First-principles data

uncovered W(110) vs. NH₂/NH-terminated amorphous Si₃N₄ (4.3 and 4.3 per nm² respectively), initial uptake of trichloro(cyclopentadienyl)hafnium after the inhibitor aniline (100 Pa; a layer with a one-molecule gap in each cell wherever it stays), precursor at 10 Pa by transition-state theory on r²SCAN+rVV10 (no better than guessing on published processes) (remark: this method missed its lab check on sticking probabilities; first steps on ideal surfaces, not a film's selectivity; one patch of a glass that a learned potential made; the slab has a lower form; this approach missed its lab check on selectivity; uptake on W(110) may be too high) → log10 of the uptake rate ratio of W(110) to Si₃N₄ at 150 °C 0.8, log10 of the uptake rate ratio of W(110) to Si₃N₄ at 250 °C 1.7, log10 of the uptake rate ratio of W(110) to Si₃N₄ at 350 °C 2.5